DFT results

Ge1 Mg4 O8 Sn1 in Cm by r2SCAN (remark: doubtful: the cell and its end members may not have kept one structure) → ΔE_mix vs. Cmc21 Mg2GeO4 and Cmc21 Mg2SnO4 9.843 meV per atom